DFT results

Zn₃AgKO₄ (Cm, no. 8), +2.4% biaxial strain in the (010) plane, other dimensions held
functional: MACE-MPA-0 (machine-learned potential)
strain energy: 8.397 meV/atom
average in-plane stress (tensile positive): 3.677 GPa

TiNbRu3Ga (Amm2), +3% uniaxial strain along [001], other dimensions held
functional: PET-OMat-S (machine-learned potential)
strain energy: 12.58 meV/atom
uniaxial tensile stress (negative in compression): 8.778 GPa

tetradymite-type Bi₂Se₂Te, -1.5% biaxial strain in the (0001) plane
functional: PET-OMat-S+D3(BJ) (machine-learned potential)
strain energy: 2.502 meV/atom
average in-plane stress (tensile positive): -0.948 GPa

beta-Si3N4 (P63/m), +1% biaxial strain in the (0001) plane
functional: TM
strain energy: 3.458 meV/atom
average in-plane stress (tensile positive): 5.555 GPa

Zn₆S₅Te (Cm, no. 8), +2% uniaxial strain along [010], other dimensions held
functional: PET-OMat-S (machine-learned potential)
strain energy: 2.845 meV/atom
uniaxial tensile stress (negative in compression): 2.083 GPa

Zr₂HfBa₃O₉ (P3̄m1, no. 164), +2.25% shear strain between [0001] and [11-20]
functional: DFT (PBEsol)
strain energy: 2.562 meV/atom
shear stress: 2.512 GPa

CdBa₂B₂O₆ (C2/m, no. 12), +3% uniaxial strain along [010]
functional: DFT (PBEsol)
strain energy: 5.722 meV/atom
uniaxial tensile stress (negative in compression): 4.523 GPa

Ba2Ag2S2Se (C2/m), +3% biaxial strain in the (001) plane
functional: DFT (PBEsol)
strain energy: 14.26 meV/atom
average in-plane stress (tensile positive): 2.672 GPa

ordered AlP₀.₅Sb₀.₅ (R3m, no. 160), +2.4% biaxial strain in the (0001) plane, other dimensions held
functional: DFT (PBEsol)
strain energy: 13.17 meV/atom
average in-plane stress (tensile positive): 3.417 GPa

AlLuY₂O₆ (R3̄, no. 148), -2% biaxial strain in the (10-10) plane
functional: SevenNet-l3i5+D3(BJ) (machine-learned potential)
strain energy: 7.884 meV/atom
average in-plane stress (tensile positive): -5.287 GPa

ordered In₀.₅Ga₀.₅S₀.₇₅Se₀.₂₅ (Cm, no. 8), +3% biaxial strain in the (100) plane, other dimensions held
functional: SevenNet-0+D3(BJ) (machine-learned potential)
strain energy: 13.90 meV/atom
average in-plane stress (tensile positive): 2.789 GPa

BaSeBr (Immm, no. 71), -4.5% uniaxial strain along [010], other dimensions held
functional: SevenNet-0 (machine-learned potential)
strain energy: 7.690 meV/atom
uniaxial tensile stress (negative in compression): -1.539 GPa

Al₂GaP₂As (I4̄m2, no. 119), +4.5% uniaxial strain along [110]
functional: DFT (PBEsol)
strain energy: 11.41 meV/atom
uniaxial tensile stress (negative in compression): 4.061 GPa

ordered Na₀.₅Li₀.₅AuPbTe₂ (P2, no. 3), -1% uniaxial strain along [100]
functional: PET-OMat-S (machine-learned potential)
strain energy: 0.249 meV/atom
uniaxial tensile stress (negative in compression): -0.245 GPa

Al₄NP₃ (Amm2, no. 38), -0.75% biaxial strain in the (001) plane
functional: PET-OMAD-S (machine-learned potential)
strain energy: 0.798 meV/atom
average in-plane stress (tensile positive): -0.975 GPa

B3 AlSb, +0.75% biaxial strain in the (110) plane
functional: AM05
strain energy: 1.101 meV/atom
average in-plane stress (tensile positive): 0.789 GPa